* polar orthorhombic (Pca21) HfO2 with N on 3.12% of the anion sites and compensating vacancies on 1.56% of the O sites, in its most stable orientation for a coherent match to the (001) plane of the polar polymorph under -2% biaxial strain, Hf32O61N2 supercell: r²SCAN+rVV10 (remark: not checked against measurements) pseudocubic short-axis length 4.919 Å, pseudocubic lattice parameter b_pc, with a_pc ≤ b_pc ≤ c_pc 5.123 Å, long-axis lattice parameter of the pseudocubic cell 5.251 Å
* Pca2₁ HfO2 with 6.25% Ce on the cation sites, on a (001) polar-phase template at +1% epitaxial strain, in its own energetically favored orientation, one Hf30Ce2O64 quasirandom configuration: r²SCAN+rVV10 (remark: not checked against measurements) pseudocubic short-axis length 5.019 Å, pseudocubic lattice parameter b_pc, with a_pc ≤ b_pc ≤ c_pc 5.097 Å, long-axis lattice parameter of the pseudocubic cell 5.304 Å
* polar orthorhombic (Pca21) ZrO2 with Er on 6.25% of the cation sites and compensating vacancies on 1.56% of the O sites, clamped to the polar phase's (001) plane at 0% biaxial strain, in its own lowest orientation, one quasi-random Zr30Er2O63 cell: DFT-LDA (remark: not checked against measurements) pseudocubic short-axis length 5.030 Å, pseudocubic lattice parameter b_pc, with a_pc ≤ b_pc ≤ c_pc 5.058 Å, long-axis lattice parameter of the pseudocubic cell 5.219 Å
* O-deficient, Al-doped monoclinic Hf0.25Zr0.75O2 (P21/c), 12.5% of cation sites holding Al and 3.12% of O sites empty for charge neutrality, fully relaxed, single Zr21Hf7Al4O62 SQS: DFT (PBEsol) (remark: not checked against measurements) pseudocubic short-axis length 5.045 Å, pseudocubic lattice parameter b_pc, with a_pc ≤ b_pc ≤ c_pc 5.168 Å, long-axis lattice parameter of the pseudocubic cell 5.223 Å
* ZrO2 + 6.25 at.% Ca + 12.5 at.% Ta (cation basis), orthorhombic Pbca, antipolar, fully relaxed, single Zr26Ta4Ca2O64 SQS: r2SCAN meta-GGA (remark: not checked against measurements) pseudocubic short-axis length 5.040 Å, pseudocubic lattice parameter b_pc, with a_pc ≤ b_pc ≤ c_pc 5.098 Å, long-axis lattice parameter of the pseudocubic cell 5.264 Å
* antipolar orthorhombic (Pbca) Hf0.5Zr0.5O2 with Ti on 12.5% of the cation sites, clamped to the polar phase's (001) plane at -2% biaxial strain, in its own lowest orientation, one quasi-random Hf14Zr14Ti4O64 cell: DFT-LDA (remark: not checked against measurements) pseudocubic short-axis length 4.854 Å, pseudocubic lattice parameter b_pc, with a_pc ≤ b_pc ≤ c_pc 5.068 Å, long-axis lattice parameter of the pseudocubic cell 5.162 Å
* scandium-doped HfO2, antipolar orthorhombic phase (Pbca), 6.25% of cation sites doped, 1.56% of oxygen sites vacant as compensation, on a (111) polar-phase template at +1% epitaxial strain, in its own energetically favored orientation, one Hf30Sc2O63 quasirandom configuration: r2SCAN meta-GGA (remark: not checked against measurements) pseudocubic short-axis length 5.040 Å, pseudocubic lattice parameter b_pc, with a_pc ≤ b_pc ≤ c_pc 5.087 Å, long-axis lattice parameter of the pseudocubic cell 5.260 Å
* antipolar orthorhombic (Pbca) Hf0.5Zr0.5O2 with Ba on 3.12% of the cation sites and W on 3.12% of the cation sites, stress-free, one quasi-random Hf15Zr15BaWO64 cell: DFT (PBEsol) (remark: not checked against measurements) pseudocubic short-axis length 5.027 Å, pseudocubic lattice parameter b_pc, with a_pc ≤ b_pc ≤ c_pc 5.081 Å, long-axis lattice parameter of the pseudocubic cell 5.246 Å
* HfO2 in the tetragonal P42/nmc phase with 6.25% aluminum and 3.12% tungsten substitution on the cation sublattice, fully relaxed, single Hf29Al2WO64 SQS: DFT (PBEsol) (remark: not checked against measurements; the tetragonal cell is distorted, and is tetragonal only on average) pseudocubic short-axis length 5.033 Å, pseudocubic lattice parameter b_pc, with a_pc ≤ b_pc ≤ c_pc 5.056 Å, long-axis lattice parameter of the pseudocubic cell 5.206 Å
* tetragonal (P42/nmc) ZrO2 with Sr on 6.25% of the cation sites and W on 6.25% of the cation sites, stress-free, one quasi-random Zr28Sr2W2O64 cell: DFT (PBEsol) (remark: not checked against measurements) pseudocubic short-axis length 5.098 Å, pseudocubic lattice parameter b_pc, with a_pc ≤ b_pc ≤ c_pc 5.118 Å, long-axis lattice parameter of the pseudocubic cell 5.218 Å
* Pca2₁ ZrO2 with 6.25% Ga on cation sites, compensated by vacancies on 1.56% of O sites, on a (001) polar-phase template at 0% epitaxial strain, in its own energetically favored orientation, one Zr30Ga2O63 quasirandom configuration: DFT-LDA (remark: not checked against measurements) pseudocubic short-axis length 5.007 Å, pseudocubic lattice parameter b_pc, with a_pc ≤ b_pc ≤ c_pc 5.028 Å, long-axis lattice parameter of the pseudocubic cell 5.197 Å
* antipolar orthorhombic (Pbca) ZrO2 with La on 6.25% of the cation sites and Mo on 3.12% of the cation sites, stress-free, one quasi-random Zr29La2MoO64 cell: DFT (PBEsol) (remark: not checked against measurements) pseudocubic short-axis length 5.061 Å, pseudocubic lattice parameter b_pc, with a_pc ≤ b_pc ≤ c_pc 5.106 Å, long-axis lattice parameter of the pseudocubic cell 5.268 Å